When ZrGe₂O₆ (C2/c) is calculated with r2SCAN shifted to the HSE06 gap, the direct optical absorption onset E_onset at 1 μm⁻¹ is 6.32 eV, the computed absorption onset relative to the band gap is 0.26 eV, the direct optical absorption onset E_onset at 10 μm⁻¹ is 6.58 eV, the 589 nm absorption coefficient due to k-conserving transitions is 0.00 per μm and the ideal solar cell efficiency η (thickness L = 0.5 μm, direct absorption) is 0.0 %.
We ran hybrid DFT (HSE06) on Rb₂UI₄Br₂ (C2/m) and found that its largest absolute integrated magnetization in any U atomic sphere is 1.95 μB.
We ran hybrid DFT (HSE06) on MgIn₂Te₄ (magnesium indium telluride) (P4̄2m) and found that its computed minimum vertical gap between the valence and conduction bands is 1.62 eV, its bandgap calculated with spin–orbit coupling (SOC) is 1.34 eV and its computed smallest direct gap including spin–orbit coupling (SOC) is 1.34 eV.
When La₂Pd₄Ge₃As (P4mm) is calculated with DFT (r2SCAN), the interband contribution to ε_2 at 0.5 eV is 40, the interband contribution to ε_2 at 0.75 eV is 29, the interband contribution to ε_2 at 1 eV is 21, the interband contribution to ε_2 at 1.25 eV is 14, the interband contribution to ε_2 at 1.5 eV is 11 and the interband contribution to ε_2 at 2 eV is 11.
We ran DFT (r2SCAN) on Hf4CAs2N (P-3m1) and found that its Hf 5d PDOS at E_F (states/eV/Hf atom) is 0.51, its C 2p PDOS at E_F (states/eV/C atom) is 0.084, its As 4s PDOS at E_F (states/eV/As atom) is 0.010, its As 4p PDOS at E_F (states/eV/As atom) is 0.14 and its N 2p PDOS at E_F (states/eV/N atom) is 0.045.
We ran r2SCAN+rVV10 on GeSF2 (Pnna) and found that its volume is 18.3 Å3/atom.
When PbAm₂Si₂S₈ (Cc) is calculated with DFT (r2SCAN), the E_f is -1.25 eV atom⁻¹.
When KCuPaS4 (P21/m) is calculated with DFT (r2SCAN), the unscreened free-carrier plasma energy ħω_p is 2.53 eV, the lowest unscreened intraband plasma energy over electric-field directions is 0.06 eV, the lowest plasmon energy is 15.50 eV, the interband transition threshold is 0.74 eV, the absorptance averaged over the solar spectrum in the opaque limit is 65 % and the visible light transmission (VLT) through a 10 nm film is 45 %.
When YScSe3 (Pnma) is calculated with DFT (r2SCAN), the E above hull is 22 meV atom⁻¹, the atomisation energy per atom is 5.21 eV atom⁻¹ and the ρ is 5.07 g/cm3.
We ran hybrid DFT (HSE06) on BaCuPdF6 (C2) and found that its computed minimum vertical gap between the valence and conduction bands is 4.40 eV.
When ScRhCuAu (Pmmm) is calculated with DFT (r2SCAN), the ⟨ε_2^inter⟩ (800–2500 nm) is 25.
We ran DFT (r2SCAN) on the 121Sb Mössbauer spectrum of Cu2MgSbS4 (I-42m) and found that its δ(Sb) relative to InSb is -5.63 mm/s, its quadrupole coupling eQV_zz at the Sb site is -1.26 mm/s, its electric field gradient V_zz at Sb is 2.88 ×10²¹ V/m² and its asymmetry parameter of the electric field gradient at Sb is 0.00.
We ran r2SCAN+rVV10 on BaPtAgBi₂ (P4/nmm) and found that its ε′(633 nm) is 3.8 and its imaginary part of the dielectric function at 633 nm is 11.
When Rb₃NpSe₄ (P2/c) is calculated with r2SCAN+rVV10, the magnitude of the Np spin magnetic moment with spin-orbit coupling is 2.45 μB and the magnitude of the Se spin magnetic moment with spin-orbit coupling is 0.14 μB.
When PdSe₂ (palladium diselenide) (P2₁/c) is calculated with r2SCAN+rVV10, the valence-band density-of-states effective mass is 2.2 mₑ, the hole effective density of states (Nv) at 300 K is 8.1e+19 cm⁻³ and the VB1–VB2 splitting is 0.82 eV.
When K₃Tl₃CrBr₈ (C2/m) is calculated with r2SCAN+U+rVV10, the electron effective mass is 4.10 mₑ.
We ran r2SCAN+U on CoGa2GeO6 (C2/c) and found that its Ge 4s orbital occupancy per atom is 0.6, its germanium 4s band centre (filled states only, valence band top at zero) is -8.74 eV, its Ge 4p orbital occupancy per atom is 0.9, its germanium 4p band centre (filled states only, valence band top at zero) is -5.75 eV, its O 2p orbital occupancy per atom is 5.0 and its oxygen 2p band centre (filled states only, valence band top at zero) is -3.78 eV.
When V2NiPt9 (P4/mmm) is calculated with DFT (r2SCAN), the magnetisation μ_0M is 0.11 T and the spin polarisation at the Fermi level is -12 %.
When LaTi₂Sn (Cmcm) is calculated with DFT (r2SCAN), the total DOS at the Fermi energy calculated with SOC is 0.50 per eV per atom.
We ran DFT (r2SCAN) on ScMgB (P3̄m1) and found that its E_f is -0.45 eV atom⁻¹.
We ran r2SCAN+rVV10 on Li₃Y₃PuSe₈ (R3̄m) and found that its average volume of lithium atoms by Bader partitioning is 4.1 Å³, its average volume of yttrium atoms by Bader partitioning is 15.0 Å³, its average volume of plutonium atoms by Bader partitioning is 19.5 Å³ and its average volume of selenium atoms by Bader partitioning is 36.2 Å³.
We ran r2SCAN+rVV10 on Cs₂ZnSnCl₆ (Fm3̄m) and found that its VB1–VB2 splitting is 1.65 eV.
When Ba₆Bi₃O₂ (I4/mmm) is calculated with r2SCAN+rVV10, the unscreened free-carrier plasma energy ħω_p is 1.61 eV, the lowest unscreened intraband plasma energy over electric-field directions is 0.27 eV, the lowest plasmon energy is 1.01 eV, the photon-energy span of the clear window above the plasmon is 0.83 eV, the absorptance averaged over the solar spectrum in the opaque limit is 74 % and the visible light transmission (VLT) through a 10 nm film is 63 %.
We ran r2SCAN+rVV10 on TlEu2S3 (P-3m1) and found that its mean Bader charge on thallium atoms is 0.60 e, its mean Bader charge on europium atoms is 1.66 e and its mean Bader charge on sulfur atoms is -1.31 e.